Simulation summary

[DFT-HSE06] zincblende boron nitride, Zn on the B site, charge 0, spin 1/2, about C3v symmetry, nucleus: Zn with 4 N at 1.80 to 1.86 Å, part of the defect, 1.86 Å from the atom with the most spin: quadrupole coupling eQVzz/h of ⁶⁷Zn = 57.7 MHz, field-gradient asymmetry η = 0.00, net spin on the atom (in its Voronoi cell) = 0.092 electrons, net s spin on the atom (in its PAW sphere) = -0.010 electrons, net p spin on the atom (in its PAW sphere) = 0.050 electrons, net d spin on the atom (in its PAW sphere) = 0.074 electrons
[DFT-HSE06] rutile SnO2 [P42/mnm], Ta on Sn's site next to Zn on Sn's site, charge 0, spin 1/2, about Cs symmetry, nucleus: Zn with 5 O at 2.01 to 2.27 Å, part of the defect, 2.27 Å from the atom with the most spin: quadrupole coupling eQVzz/h of ⁶⁷Zn = 18.9 MHz, field-gradient asymmetry η = 0.50, net spin on the atom (in its Voronoi cell) = -0.004 electrons, net s spin on the atom (in its PAW sphere) = -0.001 electrons, net p spin on the atom (in its PAW sphere) = -0.002 electrons
[PBEsol on HSE06 geometries] B4 zinc monoxide, Ni on the Zn site, charge 0, spin 1, about Cs symmetry, nucleus: Zn with 4 O at 1.97 to 1.98 Å, 3.28 Å from the atom with the most spin, mean of 2 alike: quadrupole coupling eQVzz/h of ⁶⁷Zn = 1.61 MHz, net spin on the atom (in its Voronoi cell) = -0.001 electrons
[PBEsol on HSE06 geometries] wurtzite aluminium nitride [P6₃mc], Zn–Zn defect pair (Zn_Al–Zn_Al), charge -1, spin 1/2, about Cs symmetry, nucleus: Zn with 4 N at 1.99 to 2.04 Å, part of the defect, 2.03 Å from the atom with the most spin: quadrupole coupling eQVzz/h of ⁶⁷Zn = 19.8 MHz, net spin on the atom (in its Voronoi cell) = 0.048 electrons
[r²SCAN on HSE06 geometries] monoclinic InGaZnO₄ (indium gallium zinc oxide) [P2/m], N–N defect pair (N_O–N_O), Ga and Zn ordered in rows, charge +1, spin 1/2, on the O site with 2 Ga and 2 Zn at a mean 1.99 Å and the O site with 2 Ga and 2 Zn at a mean 1.99 Å, about C2h symmetry, nucleus: Zn with 4 O at 1.97 to 2.25 Å and 1 N at 2.29 Å, 2.29 Å from the atom with the most spin, mean of 4 alike: quadrupole coupling eQVzz/h of ⁶⁷Zn = 17.3 MHz, net spin on the atom (in its Voronoi cell) = 0.025 electrons